Simulation summary

When a Ga atom (bonded to 5 O; 3.98 Å from the defect) at an O vacancy holding two H (charge +2; as one H on metal and a hydroxyl; the missing O was bonded to 3 Zn; nearest metals Zn at 1.8 Å, Zn at 2.2 Å, Zn at 2.5 Å, Zn at 3.2 Å and In at 3.7 Å) in amorphous phase of InGaZnO4 (270 K/ps quench) is calculated with r²SCAN (remark: not checked against measurements; a learned potential made the glass; without the cell's charged background, about 0.2 eV higher per unit of positive charge; with the core hole its sign may differ), the Ga 1s binding energy shift in the initial-state approximation, relative to the Ga mean in the pristine film is -0.44 eV and the Ga 1s binding energy shift without final-state effects, relative to the same atom in the absence of the defect is -0.03 eV.